Computed values

| Formula | System | Theory | Remark | Net Ni growth per cycle (200 °C) [atoms/nm²] |
|---|---|---|---|---|
| thermal Ni(iPr-dad)2/N2O ALD process for Ni on Ni(111) | doses: 10 Pa for 2 s then 100 Pa for 10 s, with 5 s purges, iPr-dad: 1,4-diisopropyl-1,4-diazabutadiene | a mean-field microkinetic model on optB88-vdW//rev-vdW-DF2 (worse than guessing on published processes) | this model missed its lab check; the model has no sink for the precursor's carbon, so any that stays limits growth; no growth of Ni, with solid C favoured; that may be false, as this functional puts deposition too far uphill; not yet steady | 0.027 |